Simulation summary

substitutional F at the O site in amorphous InGaZnO4 quenched at 3 K/ps, at an O site originally bonded to In at 2.06 Å, In at 2.09 Å, In at 2.10 Å | DFT (r2SCAN) (remark: a learned potential made the glass; not checked against measurements; one site in one model) | Fermi level, counted upwards from the conduction band minimum, at which the ion takes two electrons and parts into a neutral O vacancy and a distant ion (charge +1) 0.63 eV
substitutional fluorine impurity (F_O) in amorphous In-Ga-Zn-O of composition In:Ga:Zn = 3:2:1, at an O site originally bonded to Ga at 1.88 Å, Ga at 1.89 Å, In at 2.25 Å, In at 2.29 Å | hybrid DFT (HSE06) (remark: a learned potential made the glass; not checked against measurements; one site in one model) | Fermi level, counted upwards from the conduction band minimum, at which the ion takes two electrons and parts into a neutral O vacancy and a distant ion (charge +1) 0.67 eV
O-site Cl in amorphous In-Ga mixed oxide ([In]:[Ga] = 1:1), at an O site originally bonded to Ga at 1.84 Å, Ga at 1.84 Å, In at 2.18 Å | DFT (r2SCAN) (remark: a learned potential made the glass; not checked against measurements; one site in one model) | Fermi level, counted upwards from the conduction band minimum, at which the ion takes two electrons and parts into a neutral O vacancy and a distant ion (charge +1) 0.92 eV
substitutional fluorine impurity (F_O) in amorphous In-Ga-Zn-O of composition In:Ga:Zn = 2:1:2, at an O site originally bonded to Ga at 1.90 Å, Zn at 2.05 Å, Zn at 2.05 Å, Zn at 2.05 Å | DD-PBE0 (remark: a learned potential made the glass; not checked against measurements; one site in one model) | Fermi level, counted upwards from the conduction band minimum, at which the ion takes two electrons and parts into a neutral O vacancy and a distant ion (charge +1) 0.56 eV
O-site F in amorphous In-Zn mixed oxide ([In]:[Zn] = 1:3), at an O site originally bonded to Zn at 1.98 Å, Zn at 2.03 Å, Zn at 2.04 Å, In at 2.06 Å | HSE06 (relaxed in HSE06) (remark: a learned potential made the glass; not checked against measurements; one site in one model) | Fermi level, counted upwards from the conduction band minimum, at which the ion takes two electrons and parts into a neutral O vacancy and a distant ion (charge +1) 0.85 eV
O-site Cl in amorphous In-Ga mixed oxide ([In]:[Ga] = 1:5), at an O site originally bonded to Ga at 1.87 Å, Ga at 1.91 Å, Ga at 1.92 Å | DD-PBE0 (remark: a learned potential made the glass; not checked against measurements; one site in one model; includes a lasting rearrangement of the glass) | Fermi level, counted upwards from the conduction band minimum, at which the ion takes two electrons and parts into a neutral O vacancy and a distant ion (charge +1) -0.21 eV
O-site F in amorphous In-Zn mixed oxide ([In]:[Zn] = 1:1), at an O site originally bonded to Zn at 1.95 Å, In at 2.07 Å, Zn at 2.08 Å, In at 2.14 Å | HISS (remark: a learned potential made the glass; not checked against measurements; one site in one model) | Fermi level, counted upwards from the conduction band minimum, at which the ion takes two electrons and parts into a neutral O vacancy and a distant ion (charge +1) 0.32 eV
Cl on O's site in amorphous In-Ga-Zn oxide (In:Ga:Zn = 2:1:1), at an O site originally bonded to In at 2.02 Å, In at 2.06 Å, In at 2.12 Å | hybrid DFT (HSE06) (remark: a learned potential made the glass; not checked against measurements; one site in one model) | Fermi level, counted upwards from the conduction band minimum, at which the ion takes two electrons and parts into a neutral O vacancy and a distant ion (charge +1) 0.33 eV